Formula & System & Method & Remark & Result \\
\hline
Sc-O bond breaking by aqueous HF/H3O⁺ etchant in the Sc(OH)2(H2O)-OSi(OH)3 cluster model of Sc silicate & 3 further explicit waters, etchant at 1 mol/L, its parts already together, a path on which the metal first binds the new group & LC-ωPBE-D3(BJ)/SMD//B3LYP-D4 & this method missed its lab check; the change with temperature is unreliable; the metal has fewer neighbors than in many solids, so may react far more easily than its film; the metal may hold too few waters; ωB97M-V's barriers on metals are below measured ones; forms with a further bridge, which can be much lower, were left out & log10 of the Eyring rate constant per bond (s⁻¹) at 80 °C and 1 M preassociated etchant 5.0 \\
cleavage of the Mo–O bond by aqueous F⁻ in the MoO2(OH)-OMoO2OH cluster model of MoO3 & no further explicit waters, etchant at 1 mol/L, a path on which the metal first binds the new group & ωB97M-V/C-PCM//B3LYP-D4 & this method missed its lab check; the change with temperature is unreliable; the vibrations don't confirm a saddle; the metal has fewer neighbors than in many solids, so may react far more easily than its film; the metal may hold too few waters; with so few waters the barrier may be far off; ωB97M-V's barriers on metals are below measured ones; forms with a further bridge, which can be much lower, were left out & base-10 logarithm of the per-bond Eyring rate in s⁻¹ at 80 °C and an etchant concentration of 1 mol L⁻¹ 9.2 \\